First-principles data

PBEsol on HSE06 geometries predicts that Hf incorporated on the Si sublattice in β-Si3N4 (charge -1, spin 1/2, about Cs symmetry, nucleus: N with 3 Si at 1.72 to 1.76 Å, 3.19 Å from the atom with the most spin) has an isotropic part of the nitrogen-14 hyperfine tensor of 32.2 MHz, a ¹⁴N anisotropic hyperfine constant b (A∥ = a + 2b) of 1.72 MHz, a quadrupolar coupling constant CQ for nitrogen-14 of -1.91 MHz and a net unpaired spin inside the atomic Voronoi polyhedron of 0.061 electrons.